Calculated properties

molybdenum in Im3̄m, W-C pair (W on Mo's site and interstitial C), 108-site supercell, 2.18 Å apart, sharing 4 host neighbours, C beside 5 Mo by PBEsol on rescaled r2SCAN geometries (remark: not checked against measurements) -> E_b (positive if bound) -0.047 eV
copper in Fm3̄m, Co-P pair (Co on Cu's site and P on Cu's site), 108-site supercell by PBEsol on rescaled r2SCAN geometries (remark: the same calculation in r2SCAN missed its lab check on indium's pairs in Cu and Ag) -> binding energy of the lowest-energy configuration found (positive = attractive) 0.233 eV
one Se atom on an unsupported monolayer of h-BN perforated by a six-atom, one-ring pore with 6 singly H-capped rim atoms by rev-vdW-DF2 on r2SCAN+rVV10 geometries (remark: barely checked against measurements; a lower state that displaces an atom of the sheet isn't counted) -> adsorption energy E_ads at the most favourable site (referenced to the free atom, positive means bound) 0.89 eV, relative stability vs an adatom on the pristine sheet at the deepest site (negative = more stable) -0.22 eV
one Re atom on free-standing monolayer 1H-WS2 with a vacancy of one W and three of its S neighbours (cut from the upper face) by HSE06+rVV10 on r2SCAN+rVV10 geometries (remark: the same calculation in r2SCAN+rVV10 missed its lab check) -> E_ads at the most favorable site, referenced to the isolated atom, positive for binding 8.44 eV, lowest-energy-site energy with respect to an adatom on the pristine monolayer -7.61 eV